Compound, Case, Theory, Remark, Result
oxygen vacancy occupied by one hydrogen atom in amorphous InGaZnO₄ (quench rate 3 K/ps), "charge +1, with H bonded to Ga at 1.68 Å, Zn at 1.76 Å, and 2.63 Å from the nearest O", r²SCAN, a learned potential made the glass; this method's wavenumbers just missed their lab check, "highest hydrogen mode frequency, harmonic 1480 cm^-1; Q_B(H) -0.48 e"
Sr(C5Me5)2 adsorbed on α-cristobalite SiO2(101) with 4.9 single silanols per nm², "coverage 0.61 per nm², intact", r2SCAN+rVV10, "this method missed its lab check; at best metastable, as a reacted form is lower in r2SCAN+rVV10", binding energy to the surface (negative if bound) -1.40 eV
pyrrole adsorbed on amorphous HfO2 with 6.7 OH per nm², "coverage 0.84 per nm², intact", ωB97M-V//r2SCAN+rVV10, "not checked against measurements; one small patch, and a learned potential made the glass", binding energy to the surface (negative if bound) -0.97 eV
AlHI2 adsorbed on Mo(110), -, optB88-vdW//rev-vdW-DF2, "the same calculation in rev-vdW-DF2 missed its lab check; a bond is so stretched that an adsorbate may be little more than its pieces; some starts fell apart, so it may be short-lived", "ΔE_ads (negative for stable adsorption) -4.04 eV; ΔE_f (vs. Al(s), HI(g), H₂(g)) -5.67 eV"
bare Ru(0001), "reaction HfCp(NMe2)3 → C11H22HfN3* + H* (by C-H scission; HfCp(NMe2)3 = (cyclopentadienyl)tris(dimethylamido)hafnium) at a full inhibitor layer of iodoethane (bound by EtI → C2H4* + I* + ½ H2; 2.5 per nm²), less one molecule per cell,, 1.57 nm² cell, gas at 10 Pa", transition-state theory on r2SCAN+rVV10, not checked against measurements; assumes that the H is carried off; with estimated vibrations, "log10 of the net rate per site in s⁻¹ at 150 °C, ignoring competing reactions 1.8; log10 of the net rate per site in s⁻¹ at 250 °C, ignoring competing reactions 3.7; log10 of the net rate per site in s⁻¹ at 350 °C, ignoring competing reactions 3.7"
Si(110) with a monolayer of H (one on each outermost Si atom), "etch step H(g) → H (on the site's own Si), with the surface's Si-Si (the named bond) parted (the first reaction of H• near the Si-Si back bond of (*Si)(*SiH)SiH2; once the site has reacted with 1 H2), 1.25 nm² cell", HSE06-D3(BJ)//r2SCAN+rVV10, "its k-points omit Γ, so the gap may be too wide", "calculated E_g of the thin slab before reaction, surface states included 2.51 eV; HOMO level of the slab before the etch step (E_vac = 0) -5.56 eV; vacuum-aligned LUMO level of the starting slab -3.05 eV; calculated energy gap E_g of the thin slab with its surface states after reaction, before product desorption 1.51 eV"